Calculated properties

We ran DFT-PBEsol on the band of the O-H stretch of weakly hydrogen-bonded OH bonded to Si (the lower in wavenumber of 2 such; one mode per cell) at the reacting site after the step O-H* + MoCl5 → O-MoCl4* + HCl on α-cristobalite SiO2(101) with 4.9 single silanols per nm² (1.6 nm² cell) (remark: not checked against measurements; the product may have lower forms) and found that its IR intensity per cell with the field normal to the surface is 220 km/mol.